Calculations on the reaction O-Sb(OEt)2* + Se(SiMe3)2 → O-Sb(OEt)(Se(SiMe3))* + SiMe3(OEt) (ligand swap with a co-reactant; following O-H* + Sb(OEt)3 → O-Sb(OEt)2* + EtOH; the grafted Sb is bonded to one O of the surface) on alpha-cristobalite SiO2 (101) surface, single silanol coverage 4.9 /nm² (1.63 nm² simulation cell) with r2SCAN+rVV10 (remark: not checked against measurements; includes a rearrangement after desorption) yield a ΔE_des of the gaseous product of -0.16 eV. Calculations on the etch step (*N)2(*NH)SiF + HF(g) + HF(g) → (*N)(*NH)SiF2 + *NH + HF(g) (HF breaking the Si-N back bond (to *N), with a second HF as the proton's relay) on β-Si3N4(0001) with 6.0 NH2 and 6.0 NH per nm² (1.50 nm² cell) with r2SCAN+rVV10 (remark: not checked against measurements; a better way to the gas may need less) yield an energy change on desorption of the gaseous product of 0.36 eV.